Crystal & Space group & Functional & Plasma frequency [eV] & Square root of the mean-square Fermi velocity [×10⁵ m/s] & Electrical resistivity times electron MFP [×10⁻¹⁶ Ω m²] & Smallest intraband plasma frequency [eV] & Maximum Drude plasma frequency [eV] & Best-axis ρλ [×10⁻¹⁶ Ω m²] \\
\hline
Sr₂Ni₁₆Al & R3m & DFT (r2SCAN) & 2.81 & 1.98 & 18.2 & 2.59 & 2.91 & 16.6 \\